DFT results

Rb3 S6 Sm1 Tm2 (space group C2/m, #12) was studied in r2SCAN+rVV10, where its electron mass parallel to the b-axis equals 0.49 m_e, its electron effective mass along a equals 0.49 m_e and its effective mass of electrons along the ab-plane normal equals 0.67 m_e.
Within r2SCAN, half-Heusler YPdBi is found to have an energy spacing of the two uppermost valence bands of 0.00 eV.
Within r2SCAN+rVV10 shifted to the HSE06 gap, Se6 Tl3 U2 Y1 (space group C2/m, #12) is found to have a static index of refraction (electronic only) of 2.92, a high-frequency dielectric constant of 8.53, a n at 589 nm of 2.78, an optical birefringence (λ → ∞) of 0.285, a birefringence at 589 nm of 0.649 and a threshold energy for direct absorption of 1 per micrometer of 1.48 eV.
Within r2SCAN, Co6 In1 La12 (space group Im-3, #204) is found to have a principal component of the electric field gradient at the lanthanum site of 7.10 ×10²¹ V/m², a (Vxx − Vyy)/Vzz at the La site of 0.94, a modulus of the lanthanum nuclear quadrupole coupling e²Qq/h of 35.3 MHz, a highest La NQR frequency of 6.85 MHz, a principal component of the electric field gradient at the cobalt site of -3.50 ×10²¹ V/m² and a (Vxx − Vyy)/Vzz at the Co site of 0.01.
Within r2SCAN, Au1 Cr4 S8 (space group F-43m, #216) is found to have an abs(m_spin) on Au (SOC) of 0.19 μB, an abs(m_spin) on Cr (SOC) of 2.57 μB, an abs(m_spin) on S (SOC) of 0.17 μB and a total spin mag. moment incl. SO coupling of 9.61 μB per formula unit.
Within r2SCAN, La2Mg3Ag2 (space group C2/m) is found to have a minimum Ag–Ag interatomic distance of 2.87 Å, a dNN(Mg–Ag) of 2.88 Å and a dNN(La–Ag) of 3.10 Å.
Within r2SCAN, ordered Sr0.5Ca0.5Ag (space group Amm2, #38) is found to have an average QTAIM atomic volume of Sr of 22.2 Å³, an average QTAIM atomic volume of Ca of 17.4 Å³ and an average QTAIM atomic volume of Ag of 38.7 Å³.
Within r2SCAN, Au2 Sn1 Zn2 (space group I4/mmm, #139) is found to have an unscreened plasma frequency of 6.91 eV, a √⟨v_F²⟩ of 11.3 ×10⁵ m/s, a ρ·λ of 12.0 ×10⁻¹⁶ Ω m², a minimum plasma frequency of 5.09 eV, a Drude plasma energy (maximum over directions) of 7.66 eV and a best-axis ρλ of 10.1 ×10⁻¹⁶ Ω m².
Within r2SCAN, Ba2 Ga4 Pd3 Zn1 (space group P-4m2, #115) is found to have a resistivity–mean free path product along the worst axis of 34.0 ×10⁻¹⁶ Ω m².
C8H8BF2LiN2O4 (space group P21/m, #11) was studied in HSE06, where its computed smallest direct gap equals 5.63 eV and its computed band-gap energy (incl. SOC) equals 5.59 eV.
Within r2SCAN, Al1 Ca2 In8 (space group P4/mmm, #123) is found to have a principal component of the electric field gradient at the aluminum site of 0.02 ×10²¹ V/m².
MnRhCuSn (space group F-43m) was studied in r2SCAN, where its imaginary part of the interband dielectric function at 3 eV equals 9.9 and its imaginary part of the interband dielectric function at 5 eV equals 8.1.
Within r2SCAN+U, Cu1 Ni1 O4 Rb2 (space group Fdd2, #43) is found to have a formation energy from the elements of -1.08 eV atom⁻¹.
Within r2SCAN, Ag2InGaS4 (space group I-4) is found to have an elastic modulus c11 of 79.6 GPa, an elastic modulus c12 of 56.5 GPa, an elastic modulus c13 of 56.0 GPa, an elastic modulus c33 of 73.8 GPa, an elastic modulus c44 of 22.2 GPa and an elastic modulus c66 of 27.4 GPa.
C14H11ErN2O11 (space group P-1, #2) was studied in r2SCAN+rVV10 (remark: 4f levels left out), where its energy above the ground-state hull equals 158 meV per atom and its ρ equals 2.45 g/cm3.
Within r2SCAN, Ba1 In2 Pt1 Sn1 (space group I4mm, #107) is found to have a resistivity–mean free path product along the worst axis of 19.0 ×10⁻¹⁶ Ω m².
Within r2SCAN, Pd2Pt3In2 (space group C2/m) is found to have an unscreened plasma frequency of 5.15 eV, a √⟨v_F²⟩ of 5.78 ×10⁵ m/s, a ρ·λ of 11.7 ×10⁻¹⁶ Ω m², a minimum plasma frequency of 4.37 eV, a Drude plasma energy (maximum over directions) of 5.74 eV and a best-axis ρλ of 9.57 ×10⁻¹⁶ Ω m².
Mg1 Ni6 W1 (space group P4/mmm, #123) was studied in r2SCAN, where its bare conduction-electron plasma energy Ep equals 2.17 eV, its minimum principal-axis bare plasma energy ħω_p,min equals 2.11 eV, its lowest plasmon energy ħω_pl equals 10.89 eV, its negative of the ratio of the real to the imaginary part of the permittivity at 633 nm equals 0.17, its absorptance averaged over the solar spectrum in the opaque limit equals 35 % and its VLT (10 nm film) equals 12 %.
Within r2SCAN, Al1 Cr1 Ir1 Ru1 (space group F-43m, #216) is found to have a net magnetic moment μ of 0.00 Bohr magnetons per atom.
Within r2SCAN, LaCo2Ga (space group Pmma) is found to have a net magnetic moment μ of 0.00 Bohr magnetons per atom.
As2 Pd1 Se3 Y6 (space group C2/m, #12) was studied in r2SCAN, where its computed band gap Eg equals 0.00 eV.
Within r2SCAN, Co1 Ir6 Ti1 (space group P4/mmm, #123) is found to have an average QTAIM atomic volume of Ti of 8.2 Å³, an average QTAIM atomic volume of Co of 9.3 Å³ and an average QTAIM atomic volume of Ir of 15.7 Å³.
Ba2RhPtGe (space group P4/nmm) was studied in r2SCAN, where its imaginary part of the interband dielectric function at 0.5 eV equals 26, its imaginary part of the interband dielectric function at 0.75 eV equals 23, its imaginary part of the interband dielectric function at 1 eV equals 15, its imaginary part of the interband dielectric function at 1.25 eV equals 17, its imaginary part of the interband dielectric function at 1.5 eV equals 13 and its imaginary part of the interband dielectric function at 2 eV equals 11.
Within r2SCAN, Ca1 Cu1 Ge2 Mn1 (space group I-4m2, #119) is found to have a Ca 3d contribution to N(EF) in states per eV per Ca atom of 0.14, a Mn 3d contribution to N(EF) in states per eV per Mn atom of 0.27, a Cu 3d contribution to N(EF) in states per eV per Cu atom of 0.069, a Ge 4s contribution to N(EF) in states per eV per Ge atom of 0.022 and a Ge 4p contribution to N(EF) in states per eV per Ge atom of 0.21.
Within r2SCAN, full-Heusler Co2CrIn is found to have a G-modulus of 69.3 GPa, a modulus of elasticity in tension of 176 GPa, a Poisson ratio of 0.27, a ρ of 8.65 g/cm3, a bulk modulus under hydrostatic loading of 129 GPa and a universal elastic anisotropy (AU) of 1.9.
Within r2SCAN, PaPu2Zn6 (space group R-3m) is found to have a Pa 6d contribution to N(EF) in states per eV per Pa atom of 0.41, a Pa 5f contribution to N(EF) in states per eV per Pa atom of 0.65, a Pu 6d contribution to N(EF) in states per eV per Pu atom of 0.30, a Pu 5f contribution to N(EF) in states per eV per Pu atom of 0.63 and a Zn 3d contribution to N(EF) in states per eV per Zn atom of 0.007.
Within r2SCAN, Sr2CuAu6Sn (space group C2/m) is found to have an average QTAIM atomic volume of Sr of 20.0 Å³, an average QTAIM atomic volume of Cu of 14.4 Å³, an average QTAIM atomic volume of Au of 26.7 Å³ and an average QTAIM atomic volume of Sn of 23.3 Å³.
Within r2SCAN, CaAu6Zn6 (space group Immm) is found to have a spectral width of the indefinite-permittivity range of 0.00 eV and an average interband ε₂ between 800 and 2500 nm of 64.
Bi1 Cd2 Hf1 O6 (space group R3, #146) was studied in r2SCAN, where its net magnetic moment μ equals 0.09 Bohr magnetons per atom.
Al4 Au1 Cu1 (space group P4/mmm, #123) was studied in r2SCAN, where its average Bader charge of Cu equals -3.21 e, its average Bader charge of Au equals -3.53 e and its average Bader charge of Al equals 1.69 e.
Within r2SCAN, C4 Cu1 Sc8 (space group I4/m, #87) is found to have a volume-normalized absorption cross section of a small nanosphere in water (400–700 nm) of 17 μm²/μm³ and a volume-normalized absorption cross section of a small nanosphere in water (700–1350 nm) of 10 μm²/μm³.
Ca3 N6 Pu1 U2 (space group C2/m, #12) was studied in r2SCAN, where its unscreened plasma frequency equals 1.24 eV, its √⟨v_F²⟩ equals 1.55 ×10⁵ m/s, its ρ·λ equals 57.9 ×10⁻¹⁶ Ω m², its minimum plasma frequency equals 1.02 eV, its Drude plasma energy (maximum over directions) equals 1.35 eV and its best-axis ρλ equals 40.5 ×10⁻¹⁶ Ω m².